| Crystal | Space group | Case | Theory | Nearest-neighbor Hf-Se distance (charge state +1) [Å] | Hf displacement from the ideal lattice site, charge state +1 [Å] | Nearest-neighbor Hf-Se distance (charge state 0) [Å] | Hf displacement from the ideal lattice site, charge state 0 [Å] | Nearest-neighbor Hf-Se distance (charge state -1) [Å] | Hf displacement from the ideal lattice site, charge state -1 [Å] |
|---|---|---|---|---|---|---|---|---|---|
| monoclinic As₂Se₃ | #14 | Hf_{As} defect, on the 4e site with 3 Se neighbours at a mean 2.42 Å | HSE06 | 2.51 | 0.63 | 2.60 | 0.72 | 2.60 | 0.67 |